crystal, system, theory, remark, result
OH-terminated amorphous SiO₂ (4.1 OH nm⁻²), "reaction O-H* + HfCl4 → O-HfCl3* + HCl at a full inhibitor layer of (dimethylamino)dimethyl(octyl)silane (bound by SiMe2(nOct)(NMe2) + H* → SiC10H23* + C2H7N; 2.8 per nm²), less one molecule per cell,, 1.45 nm² cell", ωB97M-V//r²SCAN+rVV10, not checked against measurements; one patch of a glass that a learned potential made; the reference layer relaxed to a lower form; the slab has a lower form, energy of the adsorbed products relative to the separated reactants -0.33 eV
OH-terminated amorphous HfO₂ (6.7 OH nm⁻²), "reaction O-H* + GaCl3 → O-GaCl2* + HCl at a full inhibitor layer of (dimethylamino)trimethylsilane (bound by SiMe3(NMe2) + H* → SiC3H9* + C2H7N; 2.5 per nm²), less one molecule per cell,, 1.19 nm² cell", optB88-vdW//r²SCAN+rVV10, not checked against measurements; one patch of a glass that a learned potential made, energy of the adsorbed products relative to the separated reactants -1.62 eV; E(separated products) − E(separated reactants) -1.25 eV
"bare WC(0001), ending in W", "reaction [C6H6N]* + Ru(tmm)(CO)3 → [C6H6N]Ru(tmm)(CO)2* + CO (Ru(tmm)(CO)3 = tricarbonyl(trimethylenemethane)ruthenium) at a full inhibitor layer of aniline (bound by aniline → C6H6N* + ½ H2; 3.4 per nm²), less one molecule per cell,, 0.88 nm² cell", optB88-vdW//r²SCAN+rVV10, not checked against measurements; the layer has a lower form, energy of the adsorbed products relative to the separated reactants -1.82 eV; E(separated products) − E(separated reactants) 0.57 eV
GaN(0001) surface terminated by OH on three quarters of the top Ga and by H₂O on the remaining quarter, "reaction O-H* + Hf(NMe2)4 → O-Hf(NMe2)3* + HNMe2 (with further changes of bonds; Hf(NMe2)4 = tetrakis(dimethylamido)hafnium), 1.05 nm² cell", r²SCAN+rVV10, not checked against measurements; other bonds change too; the gaseous product is hardly bound there; the polar slab has an unscreened field; the slab has a lower form, energy of the adsorbed products relative to the separated reactants -2.44 eV